Computed values

We ran r²SCAN on an O atom (bonded to 3 In and 1 Zn; 3.37 Å from the defect) at interstitial H (charge -1; as H on metal; nearest metals Zn at 1.6 Å, Ga at 2.0 Å, Zn at 3.0 Å, Zn at 3.1 Å and In at 3.2 Å) in low-density amorphous structure of InGaZnO4 at 5.53 grams per cubic centimetre (remark: not checked against measurements; a learned potential made the glass; usually not the lowest form at this charge; without the cell's charged background, about 0.2 eV higher per unit of positive charge; with the core hole its sign may differ) and found that its initial-state O 1s binding-energy shift (relative to its element's mean in the defect-free film) is -0.12 eV and its initial-state O 1s binding-energy shift (relative to the same atom without the defect) is -0.21 eV.